r2SCAN meta-GGA predicts that Y8Ni2Ru (C2/m) has a Vzz at the Ni nucleus of -3.23 ×10²¹ V/m², an EFG asymmetry (Ni) of 0.53, a magnitude of CQ(Ni) of 12.7 MHz, a highest NQR transition frequency for Ni of 6.62 MHz, a Vzz at the Ru nucleus of -3.04 ×10²¹ V/m² and an EFG asymmetry (Ru) of 0.86.

r2SCAN meta-GGA gives the 193Ir Mössbauer spectrum of CoNi2Ir (P2/m) an isomeric shift of iridium referred to Ir metal of 1.10 mm/s.

r2SCAN meta-GGA predicts that Ca7Ge3N2 (Cmmm) has a bulk modulus B of 53 GPa.

r2SCAN shifted to the HSE06 gap gives lithium beryllium phosphate (R3) an ordinary refractive index at 589 nm of 1.58 and a nc(589 nm) of 1.59.

r2SCAN meta-GGA predicts that Sc2TeS (P63/mmc) has a Sc 3d electron count per atom (filled states) of 2.0, a Sc 3d-band center vs. EF (occupied states) of -2.99 eV, a Te 5s electron count per atom (filled states) of 1.7, a Te 5s-band center vs. EF (occupied states) of -12.49 eV, a Te 5p electron count per atom (filled states) of 4.6 and a Te 5p-band center vs. EF (occupied states) of -4.08 eV.

r2SCAN+U+rVV10 gives VOI (Pmmn) an effective mass of electrons along the crystallographic b axis of 1.6 m_e and an effective electron mass in the a direction of 2.4 m_e.

r2SCAN+rVV10 gives beryllium monosulfide (P-3m1) a mean atomic volume of 15.8 Å^3/atom.

r2SCAN+rVV10 shifted to the HSE06 gap gives Li2PbTcCl8 (P-1) a n(0) of 2.02, a high-frequency relative permittivity of 4.07, a RI at 589 nm of 2.16, a Δn (long-wavelength limit) of 0.161, a double refraction for 589 nm light of 0.292 and a direct-transition absorption onset at α = 1 × 10⁴ cm⁻¹ of 2.67 eV.

r2SCAN+rVV10 gives PuHgRb2Cl6 (P-1) an electron DOS mass mde of 7.5 m_e, a CB effective density of states at 300 K of 5.1e+20 cm⁻³, an energy of the next same-spin conduction band above the lowest conduction band of 0.23 eV, an absolute energy difference between the majority- and minority-spin conduction band edges of 1.14 eV, a valence-band hole effective mass of 2.4 m_e and a valence band DOS mass of 1.6 m_e.

r2SCAN+rVV10 predicts that C5H4ClGeNOS (P21/c) has a mh* (2° from a*) of 2.5 m_e, a hole effective mass at 2° from the c axis of 6.8 m_e and a b-axis hole mass mh,b of 11 m_e.

r2SCAN meta-GGA predicts that ZnPd5S (P4/mmm) has a Vzz at the Zn nucleus of -0.37 ×10²¹ V/m², an EFG asymmetry (Zn) of 0.00, a magnitude of CQ(Zn) of 1.08 MHz, a highest NQR transition frequency for Zn of 0.325 MHz, a Vzz at the S nucleus of -0.54 ×10²¹ V/m² and an EFG asymmetry (S) of 0.00.

r2SCAN + SOC gives Tl2SbBr5 (C2) a bandgap (r2SCAN, SOC included) of 1.52 eV.